Computed values

Crystal  Space group  Case  Theory  Remark  Result
Mg3Y3AuCu2  P-62m  (10-10) surface, 12.8 Å film  r2SCAN meta-GGA  -  DOS near EF (about ±0.2 eV) 0.857 states/eV per atom
Al3B2N5  R3m  neutral Al vacancy (site 2 of 3), 40-atom cell, from the pure elements  r²SCAN+rVV10  -  defect formation enthalpy ΔHf 8.2 eV
Sr2Ca2SbBiO  I4mm  -  DFT-LDA  -  calculated direct band gap 0.820 eV
MgZnScAs2  P3m1  -  DFT (PBEsol)  -  DOS near EF (about ±0.4 eV) 0.444 states/eV per atom
Nb5Pd4Au(110) slab  P4/mmm  5.9 Å thin film  r²SCAN+SOC  doubtful: it includes the strain energy of another functional's geometry  γ_surf 2.2 J/m²
K2UO4  I4/mmm  neutral U monovacancy (V(U)), calculated in a cell of 35 atoms  SCAN+rVV10  -  calculated HOMO-LUMO energy gap ΔEHL 0.000 eV
CaV2O6  C2/c  -  PET-OMAD-S+D3(BJ) (machine-learned potential)  -  average volume per atom 15 A^3/atom
Sn2Si4C5Ge  P2  neutral C monovacancy (V(C)) (site 1 of 3), 24-atom supercell, referenced to the pure elements  HSE06 hybrid DFT  -  defect formation enthalpy ΔHf -1.1 eV
YPd5Te  P4/mmm  Gd incorporated on the Y sublattice (Gd(Y)), 1-in-4 replacement  PBEsol+SOC  -  DOS near EF (about ±0.4 eV) 0.360 states/eV per atom; total spin magnetic moment of the cell 7.015 μB; largest local magnetic moment (spin contribution) 6.765 μB; largest absolute orbital contribution to an atom's magnetic moment 0.025 μB
K8CaSe9  P1  near pair  N12  -  calculated HOMO-LUMO energy gap ΔEHL 0.000 eV
KNaTeBr6  P312  neutral K interstitial, 27-atom cell, from the pure elements  HSE06 hybrid DFT  doubtful: it includes the strain energy of another functional's geometry  defect formation enthalpy ΔHf -1.6 eV
GaAl2P2Sb  Cm  (010) surface, 6.0 Å film  DFT (PBEsol)  -  electron affinity 5.1 eV
WRu5Si4  P4/mmm  neutral Ru monovacancy (V(Ru)) (8-fold site), 40-atom supercell, referenced to the pure elements  PET-OMAD-S (machine-learned potential)  -  defect formation enthalpy ΔHf 2.3 eV
Zn4SSe2Te  Amm2  -  MACE-MPA-0 (machine-learned potential)  -  average volume per atom 24 A^3/atom
ordered BaMg0.25Cd0.75  Im-3m  -  DFT (PBEsol)  -  incompressibility 22 GPa
Sc3Hf9Al22Ga2  P1  far pair  HSE06 hybrid DFT  doubtful: it includes the strain energy of another functional's geometry  energy of the pair relative to the two isolated defects -0.068 eV
YAgSTe  C2/m  -  B3LYP  -  calculated band gap 2.6 eV
TaIrRh(10-10) slab  P63/mmc  15.2 Å thin film  r2SCAN meta-GGA  -  γ_surf 2.5 J/m²
Y3MnAlS7  P63  Bi substituting for S (site 3 of 3), 1 in 14  r2SCAN meta-GGA  not the ground state  unit-cell parameter a 9.784 angstrom; c 6.223 angstrom; ⟨d⟩ from the doped site to its 5 NNs 2.998 angstrom; per-atom volume change ΔV/V0 3.133 %
Y2ZnO4  C2/m  Hf incorporated on the Y sublattice (Hf(Y)) (site 2 of 2), 1-in-8 replacement  r²SCAN+D3(BJ)-ATM  doubtful: it includes the strain energy of another functional's geometry  substitution energy E_sub 0.9 eV
Mn2ZnC  R3m  -  MACE-MPA-0 (machine-learned potential)  without LO-TO splitting  highest Γ-point phonon frequency 521 1/cm
PtSn4(100) slab  P4/nbm  9.7 Å thin film  BEEF-vdW  doubtful: it includes the strain energy of another functional's geometry  γ_surf 0.6 J/m²
TaPd2  Immm  Fe incorporated on the Pd sublattice (Fe(Pd)), 1-in-18 replacement  r2SCAN meta-GGA  -  unit-cell parameter a 2.854 angstrom; lattice parameter b 3.856 angstrom; c 8.435 angstrom; ⟨d⟩ from the doped site to its 12 NNs 2.777 angstrom; per-atom volume change ΔV/V0 -0.389 %
In3Ga3AlP7  R3m  Zn substituting for In (site 3 of 3), 1 in 9  r²SCAN+D4  -  substitution energy E_sub 0.5 eV
Ni3Co2Pt  Pm  -  DFT (PBEsol)  -  average volume per atom 11 A^3/atom
Cr12Pd3Rh  Fm-3  -  DFT (PBEsol)  -  average volume per atom 12 A^3/atom
Hf2TiOs  P4/mmm  -  r2SCAN meta-GGA  -  DOS near EF (about ±0.4 eV) 1.029 states/eV per atom
PbCd3SSe3  Pmm2  neutral antisite Pb on the S sublattice (Pb(S)), calculated in a cell of 32 atoms  HSE06 hybrid DFT  -  calculated maximum bandgap in the neighbourhood of the Fermi energy 1.220 eV; calculated HOMO-LUMO energy gap ΔEHL 1.220 eV
Fr2MgF4  I4/mmm  -  r2SCAN meta-GGA  -  formation enthalpy -3.3 eV atom⁻¹
ZrP2O6F2  P-3m1  2D sheet, thickness 1 layer  vdW-DF2  -  formation enthalpy -2.7 eV atom⁻¹
GaGeSe  R-3m  neutral Ge interstitial, 24-atom cell, from the pure elements  r²SCAN+D3(BJ)  doubtful  defect formation enthalpy ΔHf 3.1 eV
IrRh5Pt4  P4/mmm  -  r2SCAN meta-GGA  -  DOS near EF (about ±0.4 eV) 1.450 states/eV per atom